{"compound": "decomposition of adsorbed CH3C(O)NC to adsorbed CH3CO and adsorbed CN on the Ru(0001) surface", "method": "r2SCAN+rVV10//rev-vdW-DF2", "remark": "the same calculation in rev-vdW-DF2 missed its lab check", "barrier height from the adsorbed reactant to the transition state [eV]": 0.86}